Calculated properties

At the DFT-HSE06 level, Mg1 O2 V1 [#12] (uniaxial strain ε = +1% along [100]) shows a longest Mg–neighbour distance in the first coordination sphere of 2.104 Å and a mean transverse normal strain of -0.209 %.
At the DFT-r2SCAN level, ordered MgSe0.75Te0.25 [#8] (uniaxial strain ε = -0.5% along [010]) shows a longest Mg–neighbour distance in the first coordination sphere of 2.760 Å and a mean transverse normal strain of 0.170 %.
According to DFT-r2SCAN, ordered Mg0.8Zn0.2O [#71] (at p = 8 GPa) has a longest Mg–neighbour distance in the first coordination sphere of 2.078 Å and a volumetric strain of -4.109 %.
At the DFT-r2SCAN level, ordered Mg0.25Zn0.75Se0.75Te0.25 [#38] ((001) in-plane biaxial strain of -1.5%) shows a longest Mg–neighbour distance in the first coordination sphere of 2.588 Å and a lattice strain Δd/d_0 of the (001) planes of 1.770 %.
According to DFT-r2SCAN, ordered MgZn0.5Cd0.5PtO4 [#44] (uniaxial strain ε = +1% along [010]) has a longest Mg–neighbour distance in the first coordination sphere of 2.135 Å and a mean transverse normal strain of -0.362 %.
According to DFT-r2SCAN, ordered Mg0.5Zn0.5Te [#26] ((100) in-plane biaxial strain of -1.2%) has a longest Mg–neighbour distance in the first coordination sphere of 2.782 Å and a lattice strain Δd/d_0 of the (100) planes of 1.085 %.
At the DFT-r2SCAN level, Mg1 Ni1 Pt2 [#65] shows a longest Mg–neighbour distance in the first coordination sphere of 2.821 Å.
According to DFT-r2SCAN, Ga2 Mg1 Se2 Te2 [#5] ((100) in-plane biaxial strain of -1%) has a longest Mg–neighbour distance in the first coordination sphere of 2.804 Å and a lattice strain Δd/d_0 of the (100) planes of 0.961 %.
At the DFT-r2SCAN level, Cu1 K1 Mg1 Se2 [#13] (at p = 6 GPa) shows a longest Mg–neighbour distance in the first coordination sphere of 2.542 Å and a volumetric strain of -17.04 %.
According to DFT-r2SCAN, Mg1 Mn1 Pt2 [#47] has a longest Mg–neighbour distance in the first coordination sphere of 2.937 Å.
At the DFT-PBEsol level, Mg2ScPd2 [C2/m] (+0.8% uniaxial strain along [001]) shows a longest Mg–neighbour distance in the first coordination sphere of 3.401 Å and a mean transverse normal strain of -0.371 %.
At the DFT-r2SCAN level, Cu2 Mg1 Se4 Si1 [#31] (uniaxial strain ε = -1.2% along [010]) shows a longest Mg–neighbour distance in the first coordination sphere of 2.607 Å and a mean transverse normal strain of 0.368 %.
At the DFT-r2SCAN level, Mg6 O3 S1 Se2 [#1] ((100) in-plane biaxial strain of +3%) shows a longest Mg–neighbour distance in the first coordination sphere of 2.272 Å and a lattice strain Δd/d_0 of the (100) planes of -2.055 %.
At the DFT-r2SCAN level, wurtzite-derived Mg2PN3 ((100) in-plane biaxial strain of +2%) shows a longest Mg–neighbour distance in the first coordination sphere of 2.148 Å and a lattice strain Δd/d_0 of the (100) planes of -1.232 %.
At the DFT-r2SCAN level, Mg3 S2 Se1 Te3 Zn3 [#8] (uniaxial strain ε = -2% along [010]) shows a longest Mg–neighbour distance in the first coordination sphere of 2.786 Å and a mean transverse normal strain of 0.602 %.
At the DFT-HSE06 level, high-pressure clinoenstatite (magnesium metasilicate) [#15] (at p = 2 GPa) shows a longest Mg–neighbour distance in the first coordination sphere of 2.319 Å and a volumetric strain of -1.902 %.
At the DFT-r2SCAN level, Mg1 Pb2 S4 Sn1 [#10] (uniaxial strain ε = -1.2% along [100]) shows a longest Mg–neighbour distance in the first coordination sphere of 2.742 Å and a mean transverse normal strain of 0.355 %.
According to DFT-HSE06, ordered Mg0.6Zn0.4O [#12] ((010) in-plane biaxial strain of -1.5%) has a longest Mg–neighbour distance in the first coordination sphere of 2.106 Å and a lattice strain Δd/d_0 of the (010) planes of 0.918 %.
According to DFT-r2SCAN, ordered BaMgSe0.5S1.5 [#25] (uniaxial strain ε = +1% along [001]) has a longest Mg–neighbour distance in the first coordination sphere of 2.618 Å and a mean transverse normal strain of -0.237 %.
According to DFT-r2SCAN, Mg2 Pd1 Pt1 Si4 Sr2 [#21] ((100) in-plane biaxial strain of +2.25%) has a longest Mg–neighbour distance in the first coordination sphere of 2.649 Å and a lattice strain Δd/d_0 of the (100) planes of -1.437 %.
According to DFT-HSE06, Mg2 Ni1 O3 [#71] (uniaxial strain ε = -0.5% along [100]) has a longest Mg–neighbour distance in the first coordination sphere of 2.098 Å and a mean transverse normal strain of 0.106 %.
At the DFT-r2SCAN level, Mg3ZnO4 [Pmm2] (at 8 GPa) shows a longest Mg–neighbour distance in the first coordination sphere of 2.076 Å and a volumetric strain of -4.826 %.
At the DFT-r2SCAN level, monoclinic magnesium tungstate ((001) in-plane biaxial strain of +1.6%) shows a longest Mg–neighbour distance in the first coordination sphere of 2.214 Å and a lattice strain Δd/d_0 of the (001) planes of -1.044 %.